* gas-phase proton-transfer reaction In(NH₂)₂F + NH₃ → In(NH₂)₃ + HF: ωB97X-D3(BJ) first reactant's reacting In–F bond length 1.96 Å, first-reactant Mayer bond order for the In–F bond that undergoes reaction 0.81, Hirshfeld partial charge on the In atom of the first reactant 0.77 e, separation between the H and N atoms of the second reactant's reacting bond 1.01 Å, Mayer's bond order for the reacting hydrogen-nitrogen bond in the second-listed reactant 1.00